Calculated properties

Calculations on Ag on B's site in HfB2 in P6/mmm with DFT (r2SCAN) yield a net Bader charge of silver of -1.15 e, a magnetic moment on the Ag atom of 0 μB, a trace of the relaxation volume tensor of 16.9 Å³, a minimum Ag-B distance of 2.05 Å and a minimum Ag-Hf distance of 2.62 Å.

With LC-ωPBE-D3(BJ)/SMD//B3LYP-D4, we obtain for aqueous-phase scission of the Si-N linkage of the cluster Si(NH₂)₂(OH)-NHSiH₃ (model for silicon nitride) by NH₂OH, with O as the attacking atom (3 additional explicit water molecules, 1 M etchant, associative mechanism) (remark: this method missed its lab check; a deeper minimum may come first, from which it would be higher; ωB97M-V's Si-N barriers are far below those from measured etch rates) a lg(k/s⁻¹) per bond from Eyring theory at 25 °C and c(etchant) = 1 mol/L of 2.5.

Calculations on an O atom (bonded to 3 In and 1 Zn; 3.21 Å from the defect) at interstitial H (charge -1; as a hydroxyl; nearest metals Zn at 2.6 Å, In at 2.9 Å, In at 2.9 Å, Ga at 3.0 Å and In at 3.1 Å) in a-In–Ga–Zn–O with cation ratio In:Ga:Zn = 3:1:1 with DFT (r2SCAN) (remark: such values missed their lab check; a learned potential made the glass; it may ionize in a larger cell; metals trap two of the electrons, and in HSE06 such forms are almost never as stable as charge +1) yield a ¹⁷O quadrupole coupling constant (C_Q) of 1.56 MHz and a quadrupolar asymmetry parameter ηQ of 0.37.

With LAK on r2SCAN geometries, we obtain for an O atom (bonded to 2 In and 1 Zn; 2.79 Å from the defect) at an O vacancy holding one H (charge +1; as H on metal; the missing O was bonded to 1 In, 1 Ga and 1 Zn; nearest metals Ga at 1.7 Å, In at 2.3 Å, Zn at 2.4 Å, In at 3.3 Å and Zn at 3.3 Å) in a-In–Ga–Zn–O with cation ratio In:Ga:Zn = 2:1:2 (remark: such values missed their lab check; a learned potential made the glass) a ¹⁷O quadrupole coupling constant (C_Q) of 5.05 MHz.

Calculations on an F atom (bonded to Pt of the surface; F-surface Pt 1.95 Å) of reacted ClF3 (split into ClF (on Pt) and 2 × F (on Pt)) on bare Pt(111) (coverage 0.94 per nm²) with PBEsol ΔSCF on r2SCAN+rVV10 geometries (remark: its lab check passed, but had no case like this; other products may be lower) yield a binding energy of the F 1s photoemission line (zero at the Fermi level, calibrated using one measured line) of 681.52 eV.

With optB88-vdW//rev-vdW-DF2, we obtain for the reaction Mo((CH3)3CN)2Cl2* → Mo((CH3)3CN)2Cl* + Cl* on Mo(110) precovered with 11.4 Si per nm² (1.75 nm² cell) (remark: the same calculation in rev-vdW-DF2 missed its lab check on clean surfaces' barriers; the surface itself rearranges; the clean surface's value is doubtful) an ETS(covered) − ETS(clean), both relative to the gas phase of 3.04 eV.

With hybrid DFT (HSE06), we obtain for the vacancy–C complex (VO–CO) in corundum (Al₂O₃) (total magnetic moment 1 μB for q = -1 and 0 μB for q = -2, metastable configuration at q = -1) (remark: such barriers missed their lab check, and real ones can be far lower) an electron capture barrier Eb (classical, CCD, initial charge state q = -1) of 0.65 eV, an electron capture barrier from Marcus theory (initial charge state -1) of 0.69 eV and an activation barrier for capture of a hole at charge -2, Marcus model of 2.26 eV.

Calculations on an O atom (bonded to 2 In and 1 Ga; 3.87 Å from the defect) at an O vacancy (charge 0; the missing O was bonded to 4 In; nearest metals In at 1.7 Å, In at 1.9 Å, In at 2.3 Å, In at 2.4 Å and Ga at 3.5 Å) in non-crystalline In-Ga oxide of metal composition In:Ga = 2:1 with HSE06 on r2SCAN geometries (remark: such values missed their lab check; a learned potential made the glass; it may ionize in a larger cell) yield a ¹⁷O quadrupole coupling constant (C_Q) of 5.76 MHz.

With r2SCAN on HSE06 geometries, we obtain for Zr on Al's site next to a vacancy of Al in wurtzite AlN in P63mc (charge 0, spin 1, about Cs symmetry, nucleus: Zr with 5 N at 1.95 to 2.57 Å, part of the defect, 4.27 Å from the atom with the most spin) (remark: the sign means little, as η is near 1) a ⁹¹Zr quadrupole coupling constant CQ of -37.5 MHz.

With PBEsol on r2SCAN geometries, we obtain for vacancy-mediated migration of Sb in Al₃Ni₂ in P3̄m1 (starting from Sb_Ni + V_Ni, lowest-energy pair with Sb moved to the Al site) (remark: not checked against measurements; an upper bound; activation energies built on it missed their lab check) an in-plane migration barrier, (001) plane of 2.67 eV, an upper bound on the migration barrier for three-dimensional diffusion of 2.85 eV and an energy of the highest solute–vacancy exchange transition state above the lowest-energy solute–vacancy pair of 2.20 eV.

With r2SCAN ΔSCF on r2SCAN+rVV10 geometries, we obtain for a C atom (bonded to 3 H and C) of intact adsorbed RuCpEt(CO)2 on pristine TiN(100) (adsorption density 0.86 nm⁻²) (remark: its lab check passed, but had no case like this; the hole is probably overscreened in this small cell) a binding energy of the C 1s photoemission line (zero at the Fermi level, calibrated using one measured line) of 285.55 eV.

Calculations on the Li–Fe complex (Liᵢ–Fe_Ga) in beta-Ga₂O₃ (S = 5/2 center of charge +1 and roughly C1 symmetry, on the Ga site coordinated by 6 O at 2.00 Å on average) with PBEsol on HSE06 geometries yield a total net spin on iron atoms of 4.06 electrons, a total net spin on gallium atoms of 0.06 electrons, a total net spin on lithium atoms of 0.01 electrons and a total net spin on oxygen atoms of 0.87 electrons.

With optB88-vdW//rev-vdW-DF2, we obtain for the cyclic surface species cyclo[C(CH₂CH₃)(SiCl₂)CHCHCHCH] on the mixed cobalt/silicon-terminated CoSi₂(110) face (remark: the same calculation in rev-vdW-DF2 missed its lab check) an energy of formation from CH₄(g), SiH₄(g), HCl(g) and H₂(g) of 3.62 eV.

Calculations on an In atom (bonded to 6 O; 2.69 Å from the defect) at interstitial H (charge +1; as a hydroxyl; nearest metals Zn at 2.4 Å, Zn at 2.5 Å, Zn at 2.6 Å, Zn at 2.7 Å and In at 2.7 Å) in non-crystalline In-Zn oxide of metal composition In:Zn = 1:2 with DFT (r2SCAN) (remark: not checked against measurements; a learned potential made the glass; without the cell's charged background, about 0.2 eV higher per unit of positive charge; with the core hole its sign may differ) yield an initial-state chemical shift of the In 1s binding energy from its mean in the defect-free film of 0.27 eV and an initial-state In 1s core-level binding energy shift relative to the same atom in the defect-free structure of 0.21 eV.

With DD-RSH-CAM, we obtain for Ta on Zn's site in MgZnO2 in Pmc21 (an ordered alloy) (remark: a lower state may be missing) a 0–0 transition energy for hole capture starting from charge state +2 of 4.47 eV, a reorganisation energy λ for hole capture by a centre of charge +2 of 0.70 eV, a mean phonon energy of the q → q + 1 hole-capture transition with q = +2 of 61 meV, a lower bound on the electron–phonon coupling strength (Huang–Rhys S) for hole capture at defect charge +2 of 11.4, a ΔEb (classical, nonradiative hole capture, q = +2) of 5.07 eV and a PL peak position for radiative hole capture by the +2 charge state of 3.77 eV.

Calculations on Rh(100): cyclo[C(CHCH₂)CHCHCHCH]* → cyclo[C(CHCH)CHCHCHCH]* + H* with r2SCAN+rVV10//rev-vdW-DF2 (remark: the same calculation in rev-vdW-DF2 missed its lab check) yield a barrier height from the adsorbed reactant to the transition state of 0.47 eV.

Calculations on the reaction Ir(MeCp)(cod)* → Ir(cyclo[CCH2CH2CHCHCH2CH2CH])(MeCp)* + H* on Ir(111) precovered with 3.7 N per nm² (1.61 nm² cell, cod: 1,5-cyclooctadiene) with r2SCAN+rVV10//rev-vdW-DF2 (remark: the same calculation in rev-vdW-DF2 missed its lab check on clean surfaces' barriers; any barrier to entering the layer is left out) yield an apparent activation barrier, referenced to the gas-phase reactant of -1.03 eV.

Calculations on the gas-phase dissociation Ni(CO)2(NCMe) → Ni(CO)2 + MeCN (NCMe: acetonitrile) with PBE0-D3(BJ)//ωB97X-D3(BJ) (remark: not checked against measurements) yield a bond dissociation energy D_0 of 1.06 eV.

With r2SCAN+rVV10, we obtain for the band of the antisymmetric N-H stretch of weakly hydrogen-bonded NH2 bonded to Si (one mode per cell) at the reacting site after the step N-H* + SiMe3(NMe2) → N-SiMe3* + HNMe2 on amorphous Si3N4 with 4.3 NH2 and 4.3 NH per nm² (1.2 nm² cell) (remark: such values missed their lab check in r2SCAN+rVV10; one small patch, and a learned potential made the glass; the product may have lower forms) a harmonic frequency ω of 3527 1/cm and a harmonic band position after H → D exchange of 2595 1/cm.

With DFT (PBEsol), we obtain for the band of the rock of CH3 bonded to C (the highest in wavenumber of 5 such; one mode per cell) at the reacting site after the step O-HfCl3* + tBuOH → O-HfCl2(OtBu)* + HCl (earlier: HfCl4 binds at O-H and loses Cl as HCl) on α-cristobalite SiO₂(101) with a single-silanol density of 4.9 nm⁻² (1.6 nm² surface cell) (remark: not checked against measurements; the product may have lower forms; rough, from few k-points) a per-cell infrared absorption intensity summed over x and y in the surface plane of 96 km/mol.

Calculations on Ag on Al's site in Al8SbAs7 in F-43m (an ordered alloy, on the 16e site with 4 As neighbours at a mean 2.48 Å, in the growth that favours it most, with chemical potentials relative to the elements of 0 eV for Ag and -0.54 eV for Al) with r2SCAN with HSE06 band edges + a polaron self-interaction correction (remark: not checked against measurements) yield a formation energy (charge -1, Fermi level at VBM) of 2.93 eV and a ΔHf (EF = E_VBM + Eg/2) of 2.11 eV.

Calculations on thermal ALD of NiSi on Ni/Si-terminated NiSi(010) (axes b < a < c) from NiCp2, then Si2Cl6, then H2 (doses: 10 Pa for 2 s then 100 Pa for 10 s then 100 Pa for 10 s, with 5 s purges) with a mean-field microkinetic model on r2SCAN+rVV10//rev-vdW-DF2 (worse than guessing on published processes) (remark: this model missed its lab check; growth from the precursor alone may be false; the model has no sink for the precursor's carbon, so any that stays limits growth; saturation is unsure, as dense layers rebuild the surface; self-limited growth, off the film's composition, with solid C favoured) yield a net growth per cycle (GPC) of Ni at 400 °C of 2.1 atoms/nm² and a net growth per cycle (GPC) of Si at 400 °C of 1.1 atoms/nm².

Calculations on C on Si's site next to In on Si's site in diamond cubic Si in Fd-3m (charge 0, spin 1/2, about Cs symmetry, nucleus: In with 1 C at 2.31 Å and 3 Si at 2.56 to 2.61 Å, part of the defect, 2.61 Å from the atom with the most spin) with DD-PBE0 on HSE06 geometries (remark: the cell is far too small for this state; the isotropic part lacks core polarization) yield an indium-115 isotropic HFC constant of -58.9 MHz and an axial hyperfine parameter b for indium-115 (with A∥ = a + 2b) of 31.7 MHz.

With rev-vdW-DF2 on r2SCAN+rVV10 geometries, we obtain for the reaction S-S + NH3 → S-NH2 + H-S of one molecule with one S-S bond in vitreous GeS₂ (at one 2.06 Å bond picked as typical, with the attacked S bonded to 2 S, and the leaving S to 1 S and 1 Ge at an angle of 96° to the bond) (remark: the same calculation in r2SCAN+rVV10 missed its lab check on reaction energies; a learned potential made the glass) a reaction energy ΔE referenced to the isolated molecule and the bare glass, negative if favorable of 0.18 eV.

With DFT (r2SCAN), we obtain for an O atom (bonded to 4 In at 2.17 to 2.31 Å) in amorphous-phase In₂O₃ (melt-quench model no. 6, without defects) (remark: such values missed their lab check; a learned potential made the glass) a ¹⁷O quadrupole coupling constant (C_Q) of -1.79 MHz and a quadrupolar asymmetry parameter ηQ of 0.44.

With RPBE on r2SCAN geometries, we obtain for dissolved Li in VN in P6̄m2 (chemical-potential range limited by precipitation of the pure elements or by vacancies forming spontaneously, without other compounds as competing phases) (remark: the same calculation in r2SCAN missed its lab check; this route is in doubt) an equilibrium Ea for V-vacancy-assisted diffusion from the ground-state site, V-rich of 5.68 eV and an equilibrium activation energy for diffusion by the V vacancy mechanism, relative to its most stable site (N-rich limit) of 3.74 eV.

With hybrid DFT (HSE06), we obtain for the C–Mg complex (Cᵢ–Mg_C) in diamond (C) (charge -1, spin 1/2, about Cs symmetry, nucleus: C with 4 C at 1.49 to 1.56 Å, 2.25 Å from the atom with the most spin, mean of 2 alike) an isotropic ¹³C hyperfine coupling constant of 34.0 MHz, an axial component b of the carbon-13 hyperfine tensor (A∥ = a + 2b) of 3.70 MHz, a spin-up minus spin-down electron count in the atom's Voronoi cell of 0.030 electrons, a s-orbital spin population in the atom's PAW sphere of 0.005 electrons and a p-projected spin magnetization within the atom's PAW sphere of 0.016 electrons.

With harmonic transition-state theory on RPBE//rev-vdW-DF2, we obtain for the reaction Ru(CH2CHCHCH2)(PhEt)* → Ru(PhEt)* + CH2CHCHCH2* on Ru(0001) precovered with 7.5 NH per nm² (1.59 nm² cell, PhEt: ethylbenzene) (remark: the layer has a lower arrangement that the search missed; the barrier may be far too high, as the path may not begin at the reactant's lowest pose; a lower path may have been missed; only an estimate, as no saddle converged; may be too fast, as any rise to the separated fragments isn't counted) a log10(reaction probability per collision from the gas) at 300 °C, site blocking by the layer ignored of -30.8.

With r2SCAN+rVV10, we obtain for wurtzite ZnO with Li on 4.17% of the cation sites and compensating vacancies on 2.08% of the O sites (stress-free, one quasi-random Zn46Li2O47 cell, uniform polarization reversal through the layered hexagonal structure) a V‡ per cation site of 22.39 Å³, a c/a ratio in the transition-state geometry of 1.298 and a computed energy band gap (at the transition state) of 1.28 eV.

Calculations on SiH₂Cl₂ adsorbed at bare 4H-SiC (112̄0) (molecular adsorption, coverage 0.93 nm⁻²) with RPBE-D3//r2SCAN+rVV10 (remark: the same calculation in r2SCAN+rVV10 missed its lab check; at best metastable, as a reacted form is lower in r2SCAN+rVV10) yield an adsorption energy (negative if bound) of -0.66 eV.

With HSE06-D3//r2SCAN+rVV10, we obtain for SiH(NMe2)3 adsorbed on GaN(0001), with OH on three in four of the top Ga atoms and H2O on the rest (coverage 0.95 per nm², intact) (remark: not checked against measurements; the slab has an unscreened polarization field; the surface is metastable, as it has a lower form) an adsorption energy (negative if bound) of -0.71 eV.

With LAK on r2SCAN geometries, we obtain for an O atom (bonded to 2 In, 1 Ga and 1 Zn; 2.61 Å from the defect) at an O vacancy with one H 2.5 Å away (charge -1; as H on metal; the missing O was bonded to 2 In and 2 Zn; the metals nearest to the vacant site are In at 1.7 Å, Zn at 1.8 Å, In at 2.1 Å, Zn at 2.3 Å and Ga at 3.4 Å) in amorphous InGaZnO4 of low density (5.24 g/cm³) (remark: such values missed their lab check; a learned potential made the glass; it may ionize in a larger cell; metals trap two of the electrons, and in HSE06 such forms are almost never as stable as charge +1) a ¹⁷O quadrupole coupling constant (C_Q) of -3.07 MHz.